LDA on r2SCAN+rVV10 geometries predicts that a vacancy of O at the 180° domain wall on (100) in tetragonal BaTiO3 (with a and b clamped to SrTiO3, charge +2, defect at (0, 0.5, 0.5) of the non-polar parent's cell, one defect per 65 Å² of wall) (remark: not checked against measurements; uncorrected for its images' field, which can attract the wall) has a defect-to-DW binding energy (positive means attraction) of 0.048 eV and an energy difference between the two domains (absolute value) of 0.000 eV.